Computed values

Task: estimate the GGA-PBEsol result for CaCdSi2N4 [I-4] (in the CaZnSi2N4 lattice) (remark: doubtful).
Answer: birefringence (extraordinary less ordinary index) -0.048

Task: estimate the GGA-PBEsol result for Cs2GeF2Cl4 [I4/mmm] (remark: doubtful: two programs disagree under PBEsol).
Answer: birefringence (extraordinary less ordinary index) -0.065

Task: estimate the r²SCAN result for NaInO2 [P63/mmc] (remark: doubtful: two programs disagree under PBEsol).
Answer: birefringence (extraordinary less ordinary index) -0.223

Task: estimate the r²SCAN result for LaBiAl2O6 [R3] (remark: doubtful: two programs disagree under PBEsol).
Answer: birefringence (extraordinary less ordinary index) -0.047

Task: estimate the GGA-PBEsol result for Ba2ZrPdO6 [Fm-3m].
Answer: birefringence (extraordinary less ordinary index) 0.000

Task: estimate the GGA-PBEsol result for lead aluminum tantalum oxide (Pb2AlTaO6) [Fm-3m].
Answer: birefringence (extraordinary less ordinary index) 0.000

Q: What does r²SCAN give for LiBaSrO6I [R3]?
A: The birefringence (extraordinary less ordinary index) is 0.000.

Q: What does GGA-PBEsol give for Ta2SbAsO10 [P-4] (remark: doubtful: two programs disagree under PBEsol)?
A: The birefringence (extraordinary less ordinary index) is 0.063.

Task: estimate the GGA-PBEsol result for lead metasilicate (PbSiO3) [Pm-3m] (biaxially strained by -4.5% in the (001) plane, cell otherwise fixed) (remark: doubtful).
Answer: birefringence (extraordinary less ordinary index) -0.035
Experiment gives unstrained PbSiO3 (alamosite, P2/c) a size of the birefringence of 0.021 (single crystal, at 589 nm).

Task: estimate the GGA-PBEsol result for KLi6PO6 [R-3m].
Answer: birefringence (extraordinary less ordinary index) 0.004

Task: estimate the GGA-PBEsol result for lead titanium fluoride (PbTiF6) [Fm-3m] (+3% uniaxial strain parallel to [001]) (remark: doubtful).
Answer: birefringence (extraordinary less ordinary index) -0.005

Task: estimate the GGA-PBEsol result for potassium barium phosphide (KBaP) [F-43m].
Answer: birefringence (extraordinary less ordinary index) 0.000

Q: What does LDA give for Cs2NaIrCl6 [Fm-3m]?
A: The birefringence (extraordinary less ordinary index) is 0.000.

Q: What does GGA-PBEsol give for B6AsN5 [P31m]?
A: The birefringence (extraordinary less ordinary index) is 0.056.

Task: estimate the GGA-PBEsol result for potassium hexafluoroaurate (KAuF6) [R-3m] (remark: doubtful: two programs disagree under PBEsol).
Answer: birefringence (extraordinary less ordinary index) 0.057

Q: What does r²SCAN+D4 give for Al5P2AsN2 [I-4m2] (at 3 GPa) (remark: doubtful)?
A: The birefringence (extraordinary less ordinary index) is 0.093.

Task: estimate the GGA-PBEsol result for calcium indium oxide (Ca3In2O6) [I4/mmm] (remark: doubtful: two programs disagree under PBEsol).
Answer: birefringence (extraordinary less ordinary index) -0.066

Q: What does GGA-PBEsol give for Al2NP [P-4m2] (remark: doubtful: two programs disagree under PBEsol)?
A: The birefringence (extraordinary less ordinary index) is 0.096.

Q: What does LDA+U give for cobalt phosphoselenide (CoPSe) [P213]?
A: The birefringence (extraordinary less ordinary index) is 0.000.

Q: What does GGA-PBEsol give for YAgO2 [P63/mmc] (at 12 GPa) (remark: doubtful: two programs disagree under PBEsol)?
A: The birefringence (extraordinary less ordinary index) is -0.123.

Q: What does GGA-PBEsol give for YAlCO [P63mc]?
A: The birefringence (extraordinary less ordinary index) is -0.389.

Task: estimate the GGA-PBEsol result for lanthanum yttrium copper selenide (LaYCu2Se4) [P-3m1] (remark: doubtful: two programs disagree under PBEsol).
Answer: birefringence (extraordinary less ordinary index) 0.206

Task: estimate the GGA-PBEsol result for beryllium zinc telluride (BeZn3Te4) [P-4m2] (remark: doubtful: two programs disagree under PBEsol).
Answer: birefringence (extraordinary less ordinary index) 0.001

Task: estimate the GGA-PBEsol result for Mg3NbSbO8 [R3m] (remark: doubtful: two programs disagree under PBEsol).
Answer: birefringence (extraordinary less ordinary index) 0.057